Computed values

Compound  Symmetry  System  Method  Mean atomic volume [Å3/atom]
Al7InN2P6  Pmm2  under uniaxial strain of -1.2% in the [010] direction  DFT-PBEsol  18